Calculated properties

| formula | symmetry | system | theory | remark | result |
|---|---|---|---|---|---|
| bare Ir(111) surface | - | band of the Ir-O stretch of O bonded to C and Ir (one mode per cell) at the reacting site before the step OMe* + H* → MeOH (earlier: MeOH dissociates at a bond to H), 1.0 nm² cell | rev-vdW-DF2 | such values missed their lab check in r2SCAN+rVV10 | band position (harmonic approximation) 488 1/cm |
| BN | - | struck B lattice atom, hexagonal BN structure, bonded to 3 N, 192-atom cell at 0 K, at r2SCAN+rVV10's lattice, kicked along [0.37 -1 0.63 0.62], 58° from pointing at a bonded neighbour, on a line that passes 0.6 Å from the N atom 4.1 Å ahead, one trajectory after a recoil of 39.1 eV | PBEsol on r2SCAN geometries | not checked against measurements; run without spin, though a magnetic state lies lower | total formation energy of the relaxed residual defects 15.19 eV |
| alpha-quartz GeO2 | P3121 | Y-for-Ge substitution next to a N-for-O substitution, charge +1, spin 1/2, about C1 symmetry, nucleus: O with 2 Ge at 1.75 Å, 2.81 Å from the atom with the most spin | r2SCAN on HSE06 geometries | a lower, rearranged state exists; in a test radical the isotropic part was over 25% off the all-electron value | isotropic hyperfine interaction with the oxygen-17 nucleus -2.79 MHz; axial component of the ¹⁷O hyperfine tensor, (A∥ − A_iso)/2 -3.10 MHz |
| CH2C(CH2)N* → CH2CN* + CH2* on Hf/N-terminated HfN(100) | - | - | r2SCAN+rVV10//rev-vdW-DF2 | not checked against measurements | reaction energy with each species adsorbed separately 0.61 eV |